| Formula | Space group | System | Functional | Remark | Surface energy γ [J m⁻²] | experiment |
|---|---|---|---|---|---|---|
| Pd | Fm-3m | (111) surface, 17.9 Å film | GGA-PBEsol | - | 1.7 | Pd (fcc, Fm-3m): mean surface energy 2.1 J/m² |
| Cd2SeTe | P3m1 | (11-20) surface, 9.1 Å film | PBE+D3 | doubtful: it includes the strain energy of another functional's geometry | 0.3 | - |
| TiNbGeSi3 | C2 | (100) surface, 8.4 Å film | PET-OMAD-S (machine-learned potential) | - | 1.9 | - |
| TaVO₅(010) surface | P2₁/m, monoclinic | slab thickness = 3.7 Å | r2SCAN meta-GGA | - | 0.6 | - |
| YTaGa₆(100) surface | I4mm, tetragonal | slab thickness = 6.0 Å | GGA-PBE | - | 1.1 | - |
| ZnGePAs(112̄0) surface | R3m, rhombohedral | slab thickness = 5.9 Å | GGA-PBEsol | - | 0.7 | - |
| TiWN(112̄0) surface | P3m1, trigonal | slab thickness = 7.5 Å | GGA-PBE | - | 2.7 | - |
| PtNiGeSi(010) surface | P2₁/m, monoclinic | slab thickness = 5.3 Å | r2SCAN+rVV10 | - | 1.8 | - |
| AlCu | P4/mmm | (110) surface, 15.8 Å film | GGA-PBE | doubtful: it includes the strain energy of another functional's geometry | 1.0 | - |
| CoSbO4 | Imma | (110) surface, 4.2 Å film | PET-MAD-S 1.6 (machine-learned potential) | - | 1.2 | - |
| WC-type niobium nitride(112̄0) surface | - | slab thickness = 7.3 Å | PET-OMAD-S (machine-learned potential) | - | 2.9 | - |
| 15R-ZnS | R3m | (11-20) surface, 5.7 Å film | PBE+U | doubtful: it includes the strain energy of another functional's geometry | 0.5 | - |
| SnGeTe₂(110) surface | P4/mmm, tetragonal | slab thickness = 15.3 Å | r2SCAN meta-GGA | doubtful: it includes the strain energy of another functional's geometry | 0.2 | - |
| LiInSe₂ (lithium indium diselenide) | Pna2₁, orthorhombic | (010)-oriented surface, slab thickness = 4.3 Å | GGA-PBE | - | 0.3 | - |
| TaNbC₂(110) surface | P4/mmm, tetragonal | slab thickness = 8.9 Å | rev-vdW-DF2 | doubtful: it includes the strain energy of another functional's geometry | 1.9 | - |
| Na₆ZnSn₂(010) surface | C2/m, monoclinic | slab thickness = 8.1 Å | PET-OMAD-S (machine-learned potential) | - | 0.4 | - |
| HgZnSeTe(112̄0) surface | P3m1, trigonal | slab thickness = 4.3 Å | r2SCAN meta-GGA | - | 0.2 | - |
| K₄HfCS₆(010) surface | Imm2, orthorhombic | slab thickness = 11.3 Å | optB86b-vdW | doubtful: it includes the strain energy of another functional's geometry | 0.3 | - |
| CdSiP₂ (cadmium silicon phosphide) | R3m, rhombohedral | (112̄0)-oriented surface, slab thickness = 3.9 Å | SevenNet-0 (machine-learned potential) | - | 0.2 | - |
| CoCuAl₂(010) surface | Pmn2₁, orthorhombic | slab thickness = 9.4 Å | GGA-PBE | doubtful: it includes the strain energy of another functional's geometry | 1.5 | - |
| CSi₃(112̄0) surface | R3m, rhombohedral | slab thickness = 8.5 Å | r2SCAN meta-GGA | - | 1.0 | - |
| 1T-lithium titanium disulfide(101̄0) surface | - | slab thickness = 14.7 Å | r2SCAN meta-GGA | doubtful: it includes the strain energy of another functional's geometry | 0.7 | - |
| zinc-blende InSb | F-43m | (110) surface, 9.3 Å film | DFT-LDA | doubtful: it includes the strain energy of another functional's geometry | 0.5 | - |
| Si₂CGe(100) surface | Pmn2₁, orthorhombic | slab thickness = 8.6 Å | DFT-LDA | doubtful: it includes the strain energy of another functional's geometry | 1.3 | - |
| theta-alumina(100) surface | - | slab thickness = 22.9 Å | PBE+D3 | doubtful: it includes the strain energy of another functional's geometry | 0.9 | Al2O3 (phase not stated): mean surface energy 0.905 J/m² (polycrystal) |
| InGa₂Al₂P₅(112̄0) surface | R3m, rhombohedral | slab thickness = 3.9 Å | GGA-PBEsol | - | 0.7 | - |
| Ga₃AlN₃P(010) surface | Cm, monoclinic | slab thickness = 8.3 Å | GGA-PBEsol | - | 0.9 | - |
| WGeSi(100) surface | Cmmm, orthorhombic | slab thickness = 9.2 Å | GGA-PBEsol | - | 2.2 | - |
| TaW₂Mo₃(010) surface | Cmm2, orthorhombic | slab thickness = 4.5 Å | GGA-PBEsol | - | 3.1 | - |
| HfCoNiSi2 | I-4m2 | (100) surface, 7.4 Å film | GGA-PBEsol | - | 2.6 | - |
| TaMo | Cmmm | (010) surface, 11.6 Å film | DFT-LDA | doubtful: it includes the strain energy of another functional's geometry | 3.1 | - |
| MnCu₅(001) surface | P2/m, monoclinic | slab thickness = 19.0 Å | LDA (VWN) | doubtful: it includes the strain energy of another functional's geometry | 1.8 | - |